First-principles data

Task: estimate the r2SCAN+rVV10 result for BaSrPtGe (R3m).
Answer: density of states at the Fermi level 0.46 per eV per atom

Task: estimate the r2SCAN result for L10 NiCo.
Answer: per-atom electron population of the occupied Co(3d) states 7.7, Co 3d-band center vs. EF (occupied states) -3.00 eV, per-atom electron population of the occupied Ni(3d) states 8.8 and Ni 3d-band center vs. EF (occupied states) -2.42 eV

Task: estimate the r2SCAN result for tetragonal indium arsenate (No. 88).
Answer: hole effective mass in the ab plane 3.2 m0 and hole effective mass along [001] 13 m0

Q: What does r2SCAN give for monoclinic Pt2IrRuLa8 (No. 10)?
A: The average net Bader charge per La atom is 1.12 e, the average net Bader charge per Ru atom is -2.18 e, the average net Bader charge per Ir atom is -2.36 e and the average net Bader charge per Pt atom is -2.22 e.

Task: estimate the HSE06 result for monoclinic In2HgPbI4 (No. 12).
Answer: calculated minimum vertical gap between the valence and conduction bands 1.84 eV, calculated band gap including spin-orbit coupling 1.28 eV and calculated smallest direct gap including spin–orbit coupling (SOC) 1.62 eV

Q: What does r2SCAN give for tetragonal Al3InPt4La2 (No. 115)?
A: The maximum ρλ over the transport axes is 38.9 ×10⁻¹⁶ Ω m².

Task: estimate the r2SCAN result for tetragonal Ga2V2Zr (No. 139).
Answer: optical dielectric constant (real part, 633 nm) 6.7 and imaginary part of the relative permittivity at 633 nm 25

Q: What does r2SCAN give for rhombohedral gold (No. 166)?
A: The orbital-resolved DOS at EF for Au 5d (eV⁻¹ per Au atom) is 0.085.

Task: estimate the r2SCAN result for tetragonal strontium tungstate (No. 125).
Answer: electron effective mass in the ab plane 1.6 m0 and conduction-band effective mass along c 1.3 m0

Q: What does r2SCAN give for monoclinic Ir3La4 (No. 12) (remark: metallic, and in good metals electrons carry most of the heat)?
A: The bulk/shear modulus ratio is 3.23, the longitudinal elastic wave velocity (vl) is 3.09 km/s, the speed of sound (transverse waves) is 1.45 km/s, the mean sound velocity vm is 1.63 km/s, the Debye temp. is 158 K and the glass limit of κ_lat is 0.35 W m⁻¹ K⁻¹.

Q: What does r2SCAN give for MnIr5 (P2/m)?
A: The compression modulus is 313 GPa.

Q: What does r2SCAN give for monoclinic Rh2Mg3La4 (No. 10)?
A: The average net Bader charge per La atom is 1.01 e, the average net Bader charge per Mg atom is 0.01 e and the average net Bader charge per Rh atom is -2.04 e.

Q: What does r2SCAN+rVV10 give for triclinic C14H9ClF2O2S (No. 2)?
A: The calculated minimum vertical gap between the valence and conduction bands is 3.46 eV.

Task: estimate the r2SCAN result for Sc3CS2 (Immm).
Answer: heat of formation -1.74 eV per atom

Q: What does r2SCAN+rVV10 give for monoclinic C15H7BBr4F2N2 (No. 15)?
A: The magnitude of the N quadrupole coupling constant is 2.23 MHz, the highest N NQR frequency is 1.99 MHz, the Vzz at the F nucleus is 14.9 ×10²¹ V/m² and the η of the EFG at F is 0.06.

Task: estimate the r2SCAN+rVV10 result for orthorhombic hafnium pentatelluride (No. 63).
Answer: mean Bader basin volume V_Bader of Hf 14.4 Å³ and mean Bader basin volume V_Bader of Te 36.9 Å³